CdSe₂Sn, sheet, on the lattice of SnHgSe2 by HSE06@PBE (remark: doubtful) => CBM depth below vacuum 3.64 eV
ordered GeS₀.₅Se₀.₅, sheet by PBEsol => CBM depth below vacuum 3.38 eV
GeSSe, sheet by HSE06+D3(BJ) (remark: doubtful) => CBM depth below vacuum 5.66 eV
GaTe, sheet by PW91 => CBM depth below vacuum 3.83 eV
BiScSe₂Te, sheet by PW91 (remark: doubtful) => CBM depth below vacuum 4.19 eV
PtZrS4, sheet by r2SCAN+rVV10 => CBM depth below vacuum 4.90 eV
Cl₂Hf₄P₂SSe₃, sheet by PBEsol (remark: doubtful) => CBM depth below vacuum 5.08 eV
MoSeTe, sheet by LDA (remark: doubtful) => CBM depth below vacuum 4.22 eV
HgI₂, sheet, on the lattice of CdI2 by HSE06 => CBM depth below vacuum 4.79 eV
Bi₂InSb₃Se₉, sheet by r2SCAN+rVV10 (remark: doubtful) => CBM depth below vacuum 4.64 eV
ordered Ge₀.₅Sn₀.₅I₂, sheet by PBE => CBM depth below vacuum 3.96 eV
PtS₆TiZr, sheet by PBE => CBM depth below vacuum 5.25 eV
NiS₅Ta₂, sheet by HSE06 => CBM depth below vacuum 5.45 eV
S₂SeTeZr₂, sheet, +6% biaxial strain in its plane by BLYP (remark: doubtful) => CBM depth below vacuum 4.63 eV
Br₄CdCo, sheet, +2% biaxial strain in its plane by r2SCAN => CBM depth below vacuum 5.30 eV
Hf₂S₃Se₃Sn, sheet, +1.5% biaxial strain in its plane by HSE06@PBE => CBM depth below vacuum 5.24 eV
InSb₃Se₆, sheet by HSE06@PBE (remark: doubtful) => CBM depth below vacuum 4.42 eV
Ge₂SbScSe₅, sheet, +1.5% biaxial strain in its plane by HSE06 (remark: doubtful) => CBM depth below vacuum 4.29 eV
BiInSe₂Te, sheet, -1% biaxial strain in its plane by PBE (remark: doubtful) => CBM depth below vacuum 4.47 eV
CdTeMoO6, sheet, +3% uniaxial strain in its plane, at right angles to a shortest lattice vector, other dimensions held by r2SCAN => CBM depth below vacuum 4.75 eV
Cl₂Co, sheet, +3.6% biaxial strain in its plane by PBE => CBM depth below vacuum 5.98 eV
HfSSe, sheet, +0.8% biaxial strain in its plane by PBE => CBM depth below vacuum 4.94 eV
GaIn₅Se₆, sheet, +0.75% biaxial strain in its plane by PBEsol (remark: doubtful) => CBM depth below vacuum 4.47 eV
ordered Sn₀.₅Ge₀.₅Se₂, sheet by RPBE+SOC => CBM depth below vacuum 5.29 eV
GeS₂Se₂Sn, sheet, +1.2% biaxial strain in its plane by PBE+D3(BJ) => CBM depth below vacuum 5.61 eV
S₃Sb₂, sheet, +2% uniaxial strain in its plane, at right angles to a shortest lattice vector by LDA => CBM depth below vacuum 4.45 eV
BiSbSe2Te, sheet by PBE0@PBE => CBM depth below vacuum 4.23 eV
P₂S₂Se, sheet, on the lattice of As2SeS2 by HSE06 => CBM depth below vacuum 3.39 eV
BrIOTa, sheet by r2SCAN => CBM depth below vacuum 4.05 eV
ordered Zn₀.₅Hg₀.₅Br₂, sheet by HSE06@PBE => CBM depth below vacuum 4.30 eV
Al₄SSe₂Te, sheet by r2SCAN (remark: doubtful) => CBM depth below vacuum 3.85 eV
HfS₂Se₂Zr, sheet by PBE => CBM depth below vacuum 5.14 eV